First-principles data

Calculations on CaZn₂ (No. 191) (-1% (0001) biaxial strain) with DFT (PBE) yield a volume per atom of 22 Å³ per atom.